First-principles data

1. Sr2Au4GaSi3 (#115), (112) face, terminated by AuSi over Sr2Au2GaSi: r²SCAN E_vac − E_F 3.8 eV
2. HoCd2 (#191), (10-10) face, terminated by Cd over Ho: r²SCAN E_vac − E_F 4.4 eV
3. MgGa2V3O8 (#12), (110) face, terminated by Ga over 4 O: r²SCAN E_vac − E_F 4.5 eV
4. MAX-phase Ta2GaC, (10-11) face, terminated by a half layer of C over Ga: r²SCAN E_vac − E_F 4.3 eV
5. La2Ni2Al (#15), (001) face, terminated by La over 2 Ni: r²SCAN E_vac − E_F 2.2 eV
6. Al12Si (Im-3), (100) surface, ending in Al4Si over 4 Al: r²SCAN E_vac − E_F 4.3 eV
7. Zr6AuBi (#200), (211) face, terminated by 2 Zr over Zr2AuBi: r²SCAN E_vac − E_F 3.6 eV
8. Cr5B3 (#140), (101) face, terminated by B over Cr, B and Cr: r²SCAN E_vac − E_F 4.8 eV [measured: Cr5B3 (I4/mcm): work function = 2.72 eV (thermionic emission)]
9. UIn3 (Pm-3m), (100) surface, ending in 2 In over UIn: r²SCAN E_vac − E_F 4.1 eV
10. Y3Ge4 (#63), (100) face, terminated by Y3Ge4 over Y3Ge4: r²SCAN E_vac − E_F 3.5 eV
11. Ca2MnPt3Ge4 (#115), (100) face, terminated by CaMnPtGe2 over CaPt2Ge2: r²SCAN E_vac − E_F 4.0 eV
12. Sr5Ge3 (#140), (101) face, terminated by Sr over Ge, Sr, Ge, Sr and Ge: r²SCAN E_vac − E_F 3.0 eV
13. CuIn2PSe2 (#119), (100) face, terminated by CuIn2PSe2 over CuIn2PSe2: r²SCAN+rVV10 E_vac − E_F 4.5 eV
14. Mn2Ge (#194), (10-10) face, terminated by a half layer of MnGe over MnGe and 2 Mn: r²SCAN E_vac − E_F 4.3 eV
15. Ni3Pt (#47), (001) face, terminated by Ni over Pt: r²SCAN E_vac − E_F 4.4 eV
16. Co4SnSb12 (#204), (110) face, terminated by 2 Sb over Co2Sb2: r²SCAN E_vac − E_F 4.7 eV